Computed values

Within HSE06, the In_Ga-V_Ga complex in GaN (charge -1, spin 1, about Cs symmetry, nucleus: N with 2 Ga at 1.85 Å and 1 In at 2.04 Å, 3.3 Å from the atom with the most spin) is found to have a net p spin on the atom (in its PAW sphere) of 0.074 electrons.
Within HSE06, Sn on Si's site next to interstitial Li in alpha-quartz SiO2 [P3221] (charge 0, spin 1/2, about C1 symmetry, nucleus: O with 1 Si at 1.60 Å, 1 Li at 1.86 Å and 1 Sn at 2.07 Å, 2.07 Å from the atom with the most spin) is found to have a net p spin on the atom (in its PAW sphere) of 0.004 electrons.
Within HSE06, a Pt_Ti center in rutile TiO2 (charge -1, spin 1/2, about D2h symmetry, nucleus: O with 2 Ti at 1.91 to 1.95 Å and 1 Pt at 2.02 Å, 2.02 Å from the atom with the most spin, mean of 4 alike) is found to have a net p spin on the atom (in its PAW sphere) of 0.001 electrons.
Within HSE06, the C_O-Ga_Al complex in α-Al2O3 (charge +3, spin 1/2, about C1 symmetry, nucleus: O with 3 Al at 1.82 to 1.96 Å and 1 Ga at 1.91 Å, 2.69 Å from the atom with the most spin) is found to have a net p spin on the atom (in its PAW sphere) of 0.030 electrons.
Within HSE06, the In_Hf-N_O complex in m-HfO2 (charge +1, spin 1/2, on the O site with 3 Hf at a mean 2.08 Å, about C1 symmetry, nucleus: O with 1 N at 1.39 Å and 3 Hf at 2.24 to 2.29 Å, 1.39 Å from the atom with the most spin) is found to have a net p spin on the atom (in its PAW sphere) of 0.081 electrons.
Within HSE06, the Al_B-N_B complex in h-BN (at the measured lattice, charge -1, spin 1/2, about C1 symmetry, nucleus: N with 2 B at 1.41 to 1.42 Å and 1 Al at 1.80 Å, 3.6 Å from the atom with the most spin) (remark: this charge is never the stable one; a lower, rearranged state exists) is found to have a net p spin on the atom (in its PAW sphere) of 0.005 electrons.
The Al_Ti-F_O complex in tetragonal SrTiO3 [No. 140] (charge +1, spin 1/2, on the O site with 4 Sr and 2 Ti at a mean 2.49 Å, about C1 symmetry, nucleus: O with 2 Ti at 1.94 to 1.99 Å and 3 Sr at 2.62 to 2.83 Å, 2.83 Å from the atom with the most spin) was studied in HSE06 (remark: some of the distortion may be the host's own), where its net p spin on the atom (in its PAW sphere) equals 0.029 electrons.
Within HSE06, the Al_Zr-Ta_Zr complex in baddeleyite (ZrO2) (charge +1, spin 1/2, about C1 symmetry, nucleus: O with 1 Al at 1.85 Å and 2 Zr at 2.05 to 2.17 Å, 2.67 Å from the atom with the most spin) (remark: a lower, rearranged state exists) is found to have a net p spin on the atom (in its PAW sphere) of 0.031 electrons.
The Ti_Hf-Y_Zr complex in HfZrO4 [No. 7] (polar orthorhombic phase, Hf and Zr in alternate (001) planes, charge 0, spin 1/2, about C1 symmetry, nucleus: O with 2 Hf at 2.07 to 2.12 Å, 1 Zr at 2.21 Å and 1 Y at 3.02 Å, 2.78 Å from the atom with the most spin) was studied in HSE06 (remark: a lower, rearranged state exists), where its net p spin on the atom (in its PAW sphere) equals 0.023 electrons.
The Mg_Si-P_Si complex in beta-Si3N4 [No. 176] (charge 0, spin 1/2, about C1 symmetry, nucleus: N with 3 Si at 1.74 to 1.77 Å, 2.81 Å from the atom with the most spin) was studied in HSE06, where its net p spin on the atom (in its PAW sphere) equals 0.076 electrons.
Within HSE06, the Fe_Ga-Zn_Ga complex in β-Ga2O3 [No. 12] (charge -1, spin 5/2, on the Ga site with 4 O at a mean 1.84 Å and the Ga site with 6 O at a mean 2.00 Å, about C1 symmetry, nucleus: O with 3 Ga at 1.86 to 2.08 Å and 1 Fe at 2.07 Å, 2.07 Å from the atom with the most spin) is found to have a net p spin on the atom (in its PAW sphere) of 0.064 electrons.
Within HSE06, In on Sn's site next to N on O's site in rutile SnO2 [P42/mnm] (charge +3, spin 1/2, about C1 symmetry, nucleus: N with 2 O at 1.34 to 1.36 Å and 1 In at 2.29 Å, part of the defect and with the most spin) is found to have a net p spin on the atom (in its PAW sphere) of 0.438 electrons.
An Au_Mg center in MgO (charge +2, spin 1/2, about D4h symmetry, nucleus: O with 1 Au at 2.02 Å and 5 Mg at 2.15 to 2.26 Å, 2.02 Å from the atom with the most spin, mean of 4 alike) was studied in HSE06, where its net p spin on the atom (in its PAW sphere) equals 0.022 electrons.
Within HSE06, Ca on Al's site next to Mg on Al's site in wurtzite AlN [P63mc] (charge -1, spin 1/2, about Cs symmetry, nucleus: N with 2 Al at 1.86 Å, 1 Mg at 2.08 Å and 1 Ca at 2.19 Å, with the most spin) is found to have a net p spin on the atom (in its PAW sphere) of 0.506 electrons.
A Ni_Y center in cubic Y2O3 (charge -2, spin 1/2, on the Y site with 6 O at a mean 2.28 Å, about C1 symmetry, nucleus: O with 3 Y at 2.16 to 2.22 Å, 2.95 Å from the atom with the most spin) was studied in HSE06, where its net p spin on the atom (in its PAW sphere) equals 0.008 electrons.
The Si_Hf-V_O complex in hafnon (HfSiO4) (charge +1, spin 1/2, about Cs symmetry, nucleus: O with 2 Si at 1.65 to 1.98 Å and 1 Hf at 2.25 Å, 3.98 Å from the atom with the most spin) was studied in HSE06 (remark: this charge is never the stable one), where its net p spin on the atom (in its PAW sphere) equals 0.004 electrons.
The N_O-Zr_La complex in A-type La2O3 (charge +3, spin 1/2, on the O site with 4 La at a mean 2.39 Å, about C1 symmetry, nucleus: O with 1 Zr at 2.14 Å and 4 La at 2.70 to 2.94 Å, 2.73 Å from the atom with the most spin) was studied in HSE06, where its net p spin on the atom (in its PAW sphere) equals 0.019 electrons.
Within HSE06, a N_i center in bixbyite In2O3 [No. 206] (charge +2, spin 1/2, about C1 symmetry, nucleus: N with 2 O at 1.34 Å and 1 In at 2.29 Å, part of the defect and with the most spin) is found to have a net p spin on the atom (in its PAW sphere) of 0.464 electrons.